Simulation summary

formula; space group; method; electron self-trapping energy [eV]; depth of the self-trapped electron's level [eV]
Rb2CaCdF6; Pmc21; r2SCAN; 0.27; 1.72